DFT results

We ran r²SCAN on ordered Zr2.5Ti0.5Pd2 in P4/mmm and found that its occupation n_4d per Zr atom is 3.0, its occupied Zr 4d band center relative to the Fermi level is -2.02 eV, its occupation n_3d per Ti atom is 2.8, its occupied Ti 3d band center relative to the Fermi level is -0.96 eV, its occupation n_4d per Pd atom is 9.2 and its occupied Pd 4d band center relative to the Fermi level is -3.76 eV.
We ran r2SCAN+rVV10 shifted to the HSE06 gap on rubidium phosphide (Rb3P) in P63/mmc and found that its theoretical offset of the absorption onset above the band gap is 0.24 eV, its direct absorption onset at α = 10 μm⁻¹ is 1.75 eV, its 589 nm absorption coefficient due to k-conserving transitions is 19 per μm and its ideal solar cell efficiency for a 0.5 μm thick absorber with direct absorption only is 12.4 %.